crystal & space group & case & functional & remark & result & measured \\
\hline
HfN$_3$Sc$_2$ & P$\bar{3}$m1 & - & DFT-PBEsol & - & density of states N(E) averaged over approximately E$_F$ ± 0.2 eV 0.174 states/eV per atom; Hill shear modulus 180.2 GPa; polycrystalline Young's modulus (Hill) 430.0 GPa; C$_{11}$ 476.0 GPa; C$_{12}$ 111.3 GPa; C$_{13}$ 117.0 GPa & - \\
PbHfO$_3$ (lead hafnium oxide) & R$\bar{3}$ & - & DFT-r2SCAN & without LO-TO splitting & highest phonon wavenumber at q = 0 (without LO–TO splitting) 669 1/cm & - \\
Pt2CuZn & Cmmm & - & DFT-HSE06 & - & min. optical phonon freq. at Γ (imag. as negative) 44.39 1/cm & - \\
Pt$_3$Ru$_2$ & R$\bar{3}$m & (0001) in-plane biaxial strain of +0.8% & DFT-PBEsol & - & density of states N(E) averaged over approximately E$_F$ ± 0.2 eV 1.075 states/eV per atom; ΔE vs. the undeformed cell 3.601 meV per atom; mean in-plane stress σ$_∥$ (positive = tensile) 4.801 GPa & - \\
Ga$_3$In$_2$P$_3$Sb$_2$ & R3m & - & DFT-r2SCAN & - & lattice constant a 4.167 Å; unit cell dimension c 51.53 Å; density ρ 4.984 g/cm^3; mean distance to the closest neighbouring atom 2.495 Å & - \\
Pt$_2$Ta$_3$ & Fmmm & - & optB86b-vdW & - & density of states N(E) averaged over approximately E$_F$ ± 0.4 eV 0.764 states/eV per atom & - \\
Ge$_2$P$_2$Te$_5$ & P$\bar{3}$m1 & - & rVV10 & - & min. optical phonon freq. at Γ (imag. as negative) -113.6 1/cm & - \\
AlIn$_3$P$_3$Sb & Pm & - & PET-OMat-S (machine-learned potential) & - & Hill shear modulus 29.07 GPa; polycrystalline Young's modulus (Hill) 74.18 GPa; highest Γ-point phonon frequency of the simulation cell 404.1 1/cm; mixing enthalpy with respect to Pmm2 In$_4$P$_3$Sb and Pmm2 Al$_4$P$_3$Sb 6.136 meV per atom; Poisson's ratio (Voigt–Reuss–Hill average) 0.276; Vickers hardness predicted by an empirical model 4.389 GPa & - \\
Fr2Na3Br5 & C2/m & - & DFT-PBEsol & - & bulk modulus B$_0$ 16 GPa & - \\
Al$_2$Cu$_2$Rh & Cm & - & DFT-r2SCAN & - & mean distance d$_{avg}$ of the 12 nearest atoms from the Rh site 2.650 Å & - \\
CdS$_2$Te$_3$Zn$_4$ & Cm & - & DFT-PBEsol & - & bulk modulus B$_0$ 56 GPa & - \\
ordered PtSe$_{0.75}$S$_{0.25}$ & I$\bar{4}$2m & - & HISS & - & calculated E$_{gap}$ 1.91 eV & - \\
AlAuS$_2$ & I$\bar{4}$2d & - & WC & - & calculated E$_g$ (direct) 0.726 eV & - \\
CaSbZr & P4/nmm & - & LAK & doubtful: it includes the strain energy of another functional's geometry & ΔE$_f$ -0.78 eV/atom & - \\
In$_2$Ni$_3$Sb & P6/mmm & - & MACE-MPA-0 (machine-learned potential) & - & ΔE$_f$ -0.17 eV/atom & - \\
stannite-type Cu$_2$GeHgS$_4$ & - & -0.75% [110] uniaxial strain & PBE0 & - & calculated E$_{gap}$ 1.90 eV & unstrained Cu2GeHgS4 (high-temperature orthorhombic, Pmn21): band gap = 1.6 eV \\